First-principles data

A neutral In-on-Ag antisite (site 2 of 2) in Sr5Ag2In [Fmmm] (32-atom cell) was studied in hybrid DFT (HSE06) (remark: doubtful: a label or description may not fit the structure that was computed), where its density of states within about 0.4 eV of the Fermi level equals 0.639 states/eV per atom.